Simulation summary

MoS₂Se₂Ta, 2D slab
functional: DFT-PBEsol
density of electronic states g(E) within roughly 0.2 eV on either side of the Fermi level: 0.568 states/eV per atom